First-principles data

According to PBEsol ΔSCF on r2SCAN+rVV10 geometries, a surface Ga atom (bonded to H and 3 O; 1.9 Å below the adsorbate-free surface's top heavy atom) beside reacted SiH(NMe2)3 (split into C6H18N3Si (on O and Zn) and H (on Ga)) on clean amorphous InGaZnO4 surface (coverage 0.86 per nm²) (remark: its lab check passed, but had no case like this; one small patch, and a learned potential made the glass; other products may be lower) has a Ga 2p3/2 binding energy shift relative to the substrate peak of -0.12 eV.